A 2D slab of InBi2Sb3Te9 [Cm, no. 8] (1 layer) was studied in PBE+D3(BJ), where its formation energy from the elements equals -0.09 eV atom⁻¹.
Within PBE+rVV10L, beta-GaSe (remark: doubtful: it includes the strain energy of another functional's geometry) is found to have a formation energy from the elements of -0.56 eV atom⁻¹. Experimentally, GaSe (phase not stated) has a formation enthalpy of -0.8354 eV/atom.